Ag (Fm-3m) (ε_[110] = +2%, uniaxial) was studied in HSE12s, where its density of states within about 0.2 eV of the Fermi level equals 0.235 states/eV per atom and its mean Fermi velocity equals 16.16 10⁵ m/s.
ZnCd3Mg2O6 (C2) was studied in SevenNet-l3i5 (machine-learned potential), where its shear modulus (Hill average) equals 21.46 GPa, its Young's modulus (Hill average) equals 59.17 GPa, its highest zone-centre vibration of the computed cell equals 598.3 cm⁻¹, its energy of mixing from Mg5ZnO6 and Cd5ZnO6 in the P-4m2 structure equals 11.38 meV/atom, its Poisson's ratio (Hill average) equals 0.379 and its longitudinal speed of sound in a polycrystal equals 5.074 km/s.
Within GGA-PBEsol, ZrHfBa2O6 (P4/mmm) is found to have a volume of 14.5 Å³/atom.
Within LDA, Cu2YMg (Fm-3m) is found to have a calculated band gap of 0.00 eV.